| Formula | Space group | Case | Functional | Trap level E<sub>t</sub> − E<sub>v</sub> (0/−) [eV] | Trap depth E<sub>c</sub> − E<sub>t</sub> (0/−) [eV] |
|---|---|---|---|---|---|
| Cu<sub>2</sub>BeSiSe<sub>4</sub> | #121 | substitutional lithium impurity at the beryllium site (Li<sub>Be</sub>) | r²SCAN with HSE06 band edges | 0.08 | 1.62 |